First-principles data

As$_{2}$Se$_{3}$(010) [P2$_{1}$/c]/BiOI(001) [P4/nmm] interface / r2SCAN+rVV10 / work of separation: 0.22 J/m2 / minimum atom–atom distance between film and substrate: 3.48 Å / interface dipole: 0.02 eV
BaMg$_{2}$P$_{2}$(10$\bar{1}$1) [P$\bar{3}$m1]/ZnTe(100) [F$\bar{4}$3m] interface / r2SCAN+rVV10 / work of separation: 0.85 J/m2 / minimum atom–atom distance between film and substrate: 2.36 Å / interface dipole: -1.44 eV
Ag(111) [Fm$\bar{3}$m]/BeP$_{2}$(110) [C2/c] interface / r2SCAN+rVV10 (remark: this method failed a lab check: work of separation) / work of separation: 1.08 J/m2
interface between CoAl(110) and ZrSi(111) / r2SCAN+rVV10 / work of separation: 3.15 J/m2 / adhesion energy W$_{ad}$ (capped at twice the metal's surface energy): 3.15 J/m2 / equilibrium wetting angle θ$_{eq}$: 80 ° / film–substrate separation: 1.51 Å
LaSn$_{3}$(111) [Pm$\bar{3}$m]/CuScS$_{2}$(11$\bar{2}$0) [P3m1] interface / r2SCAN+rVV10 (remark: this method failed a lab check: work of separation) / work of separation: 0.86 J/m2
Ga$_{2}$O$_{3}$(100) [C2/m]/MnO$_{2}$(110) [P4$_{2}$/mnm] interface / r2SCAN+rVV10 / work of separation: 0.64 J/m2 / minimum atom–atom distance between film and substrate: 2.04 Å / interface dipole: -0.06 eV
Ti(0001) [P6$_{3}$/mmc]/CuAl(001) [C2/m] interface / r2SCAN+rVV10 / work of separation: 3.62 J/m2 / minimum atom–atom distance between film and substrate: 2.59 Å / Φ(Ti) − Φ(CuAl): 0.61 eV
Ti$_{5}$Si$_{3}$(10$\bar{1}$0) [P6$_{3}$/mcm]/ScNiSb(110) [F$\bar{4}$3m] interface / r2SCAN+rVV10 (remark: this method failed a lab check: work of separation) / work of separation: 2.96 J/m2
Fe(110) on ZrSiO4(100) (zircon structure) / r2SCAN+rVV10 (remark: this method failed a lab check: a work of adhesion's change between two substrates) / work of separation: 1.28 J/m2 / adhesion energy W$_{ad}$ (capped at twice the metal's surface energy): 1.28 J/m2 / equilibrium wetting angle θ$_{eq}$: 123 °
YGe(001) [Cmcm]/GaN(10$\bar{1}$0) [P6$_{3}$mc] interface / r2SCAN+rVV10 (remark: this method failed a lab check: work of separation) / work of separation: 2.44 J/m2
P42/ncm AuI(001) on R-3m Sb2Te3(0001) / r2SCAN+rVV10 / work of separation: 0.21 J/m2 / minimum atom–atom distance between film and substrate: 3.75 Å / interface dipole: -0.07 eV
R-3c GaF3(01-12) on Fm-3m K2Pt(111) / r2SCAN+rVV10 / work of separation: 0.41 J/m2 / minimum atom–atom distance between film and substrate: 2.64 Å / interface dipole: 3.08 eV
CrCl$_{3}$(0001) [R$\bar{3}$]/GaS(0001) [P6$_{3}$/mmc] interface / r2SCAN+rVV10 / work of separation: 0.23 J/m2 / minimum atom–atom distance between film and substrate: 3.71 Å / interface dipole: -0.04 eV
Ta$_{5}$N$_{6}$(0001) [P6$_{3}$/mcm]/LaMg$_{2}$(111) [Fd$\bar{3}$m] interface / r2SCAN+rVV10 / work of separation: 2.55 J/m2 / minimum atom–atom distance between film and substrate: 2.22 Å / Φ(Ta$_{5}$N$_{6}$) − Φ(LaMg$_{2}$): 0.80 eV
NdB$_{6}$(111) [Pm$\bar{3}$m]/CaSb$_{2}$O$_{6}$(11$\bar{2}$0) [P$\bar{3}$1m] interface / r2SCAN+rVV10 (remark: this method failed a lab check: work of separation) / work of separation: 2.25 J/m2
P42/mnm TiO2(101) on P-31m SrSb2O6(11-20) / r2SCAN+rVV10 / work of separation: 1.50 J/m2 / minimum atom–atom distance between film and substrate: 1.91 Å / interface dipole: 0.73 eV